DFT results

compound	space group	system	method	remark	result
tetragonal ordered Mg$_{0.2}$Cd$_{0.8}$Te	I$\bar{4}$m2	-	PBEsol	-	orientationally averaged effective hole mass (harmonic average) 0.197 m₀; G$_{Hill}$ 13.47 GPa; Hill Young's modulus E$_{H}$ 36.36 GPa; c$_{11}$ 62.74 GPa; c$_{12}$ 24.35 GPa
tetragonal Li$_{2}$MgTiSe$_{4}$	I$\bar{4}$	-	PBEsol	-	frequency of the lowest Γ-point optical mode (negative values denote imaginary frequencies) 56.06 1/cm; average ε$_{∞}$ 5.519; long-wavelength index of refraction (isotropic average) 2.349; Δn (n$_{e}$ − n$_{o}$) 0.044
rhombohedral TiTa$_{4}$	R$\bar{3}$m	-	EAM (force field)	-	frequency of the lowest Γ-point optical mode (negative values denote imaginary frequencies) 106.7 1/cm
orthorhombic KLi$_{2}$F$_{3}$	Immm	under biaxial strain of +1.6% in the (010) plane, other dimensions fixed	HISS	-	calculated minimum direct band gap 10.45 eV; E(ε) − E(0) 2.062 meV/atom; average in-plane stress (tensile positive) 1.722 GPa
hexagonal YNi$_{3}$Cu$_{2}$	P6/mmm	under biaxial strain of +1.5% in the (0001) plane, other dimensions fixed	HSE06	without LO-TO splitting	maximum zone-center phonon frequency (no LO-TO splitting) 290 1/cm
LiRuF6	R-3	-	PET-OMat-S (machine-learned potential)	-	V/N 13.7 Å³ per atom
tetragonal Rh$_{2}$Cu$_{3}$	I4/mmm	under 4 GPa	r2SCAN	-	unit-cell edge length a 2.638 angstrom; length of lattice vector c 17.71 angstrom; volumetric mass density 10.68 g cm⁻³; average nearest-neighbour interatomic distance 2.549 angstrom; shortest Cu–neighbor distance in the first coordination shell 2.481 angstrom; maximum distance from Cu to its first-shell neighbors 2.638 angstrom
tetragonal MoGaSb	I4mm	-	HSE06	-	calculated energy band gap 0.00 eV